Calculated properties

Within HSE03, neutral antisite gallium on the cobalt sublattice (Ga_Co) in Zr4CoGa in P4/mcc, No. 124 (24-atom supercell) is found to have a density of states within about 0.4 eV of the Fermi energy of 0.989 states/eV per atom.
A lead atom occupying a tantalum lattice site (Pb_Ta) in Ba2LaTaO6 in C2/m, No. 12 (1/4 substitution) was studied in r²SCAN+rVV10, where its substitutional energy equals 9.76 eV.
Within PBEsol, a (001) slab of LaNi4In6 in I-42m, No. 121 (slab thickness = 4.7 Å) is found to have a density of states within about 0.2 eV of the Fermi energy of 0.572 states/eV per atom.
Within HSE06, a neutral carbon monovacancy (V_C) in Mn2AuC in P63/mmc, No. 194 (32-atom supercell) is found to have a density of states within about 0.4 eV of the Fermi energy of 0.326 states/eV per atom, a spin polarisation in the vicinity of the Fermi level of -29.56 %, a total spin moment per cell of 52.63 Bohr magnetons and a largest on-site spin moment of 3.571 Bohr magnetons.
A sheet of SnWMoS6 in Cm, No. 8 (1 ML) was studied in rev-vdW-DF2, where its hole eff. mass (directional harmonic avg.) equals 0.477 m0.
Within HSE03, a copper atom occupying an iridium lattice site (Cu_Ir) (next to 4 Ir and 4 Ni) in La2Ir5Ni5 in Pmmm, No. 47 (1/10 substitution) is found to have a density of states within about 0.4 eV of the Fermi energy of 0.622 states/eV per atom.
Within SOGGA, a neutral silver interstitial (Ag_i) in LaYAgZn in P4mm, No. 99 (32-atom cell, μi = μi(pure element)) (remark: doubtful: it includes the strain energy of another functional's geometry) is found to have a defect formation enthalpy ΔHf of 0.93 eV.
A neutral aluminum monovacancy (V_Al) in Cu2InAlO4 in C2/m, No. 12 (32-atom supercell) was studied in PBEsol, where its total spin moment per cell equals 3 Bohr magnetons and its largest on-site spin moment equals 0.257 Bohr magnetons.